Calculated properties

RPBE on rescaled r2SCAN geometries gives a free-standing 0.21 nm thick (01-12) film of Pt2Al3 [P-3m1] (3 atomic layers, 300 K, current along [01-1-1]) (remark: not checked against measurements) a ballistic conductance per unit width at E − EF = -0.2 eV of 0.597 G₀/nm, a ballistic conductance per unit width at E − EF = -0.1 eV of 0.686 G₀/nm, a ballistic conductance per unit width at E − EF = +0.1 eV of 1.10 G₀/nm and a ballistic conductance per unit width at E − EF = +0.2 eV of 1.47 G₀/nm. RPBE on rescaled r2SCAN geometries predicts that an unsupported (100) film with a thickness of 0.67 nm, made of tantalum monocarbide [Fm-3m] (3 atomic layers, 300 K, current along [001]) (remark: not checked against measurements) has a ballistic conductance per unit width at E − EF = -0.2 eV of 7.39 G₀/nm, a ballistic conductance per unit width at E − EF = -0.1 eV of 7.51 G₀/nm, a ballistic conductance per unit width at E − EF = +0.1 eV of 7.88 G₀/nm and a ballistic conductance per unit width at E − EF = +0.2 eV of 8.05 G₀/nm. RPBE on rescaled r2SCAN geometries gives a free-standing 1.32 nm thick (0001) film of NbSi2 [P6222] (6 atomic layers, 300 K, current along [11-20]) (remark: not checked against measurements) a ballistic conductance per unit width at E − EF = -0.2 eV of 8.11 G₀/nm, a ballistic conductance per unit width at E − EF = -0.1 eV of 8.73 G₀/nm, a ballistic conductance per unit width at E − EF = +0.1 eV of 7.76 G₀/nm and a ballistic conductance per unit width at E − EF = +0.2 eV of 8.18 G₀/nm. PBEsol + non-self-consistent spin-orbit coupling on rescaled r2SCAN geometries predicts that a free-standing 0.66 nm thick (100) film of TaN [Fm-3m] (3 atomic layers, 300 K, current along [001]) (remark: not checked against measurements) has a ballistic conductance per unit width at E − EF = -0.2 eV of 11.6 G₀/nm, a ballistic conductance per unit width at E − EF = -0.1 eV of 12.4 G₀/nm, a ballistic conductance per unit width at E − EF = +0.1 eV of 12.9 G₀/nm and a ballistic conductance per unit width at E − EF = +0.2 eV of 12.4 G₀/nm.